DFT results

We ran r2SCAN on the (110) surface of ScZrRuIn (P4mm) (11.4 Å film) and found that its surface energy is 1.6 J/m2.
When a (11-20)-oriented surface of hexagonal cadmium(II) oxide (CdO) (P63/mmc) (9.6 Å thin film) is calculated with LDA, the electron affinity is 5.5 eV.
When a (10-10)-oriented surface of hexagonal Y3CuAl3Ge2 (yttrium copper aluminum germanide) (P-62m) (12.0 Å thin film) is calculated with LDA (remark: doubtful: it includes the strain energy of another functional's geometry), the surface energy is 1.4 J/m2.
When a neutral vacant Zr site (12-fold site) in cubic Zr4N (zirconium nitride) (Pm-3m) (cell size N_atoms = 40) is calculated with PBEsol, the density of states within about 0.4 eV of the Fermi level is 0.840 states/eV per atom.
When InCu3O2 (Ibam) is calculated with SevenNet-l3i5 (machine-learned potential) (remark: doubtful: it relaxed to a cell whose proportions differ from the given one's by over 8%), the shear modulus (Hill average) is 10.36 GPa, the Young's modulus (Hill average) is 29.71 GPa and the Poisson's ratio (Hill average) is 0.434.
When a (110)-oriented surface of cubic MgRhCoSi (magnesium rhodium cobalt silicide) (F-43m) (8.2 Å thin film) is calculated with vdW-DF3-opt2, the density of states within about 0.2 eV of the Fermi level is 0.636 states/eV per atom.
When a neutral vacant Ta site in orthorhombic TaNb2N3 (tantalum niobium nitride) (Imm2) (supercell size: 24 atoms, reference: pure elements) is calculated with optB88-vdW (remark: doubtful: it includes the strain energy of another functional's geometry), the formation energy is 3.9 eV.
When a (010)-oriented surface of monoclinic PbCd3S4 (lead cadmium sulfide) (Cm) (4.2 Å thin film) is calculated with PBEsol (remark: doubtful: this method may have relaxed the cell to another structure than the given one), the surface energy is 0.3 J/m2.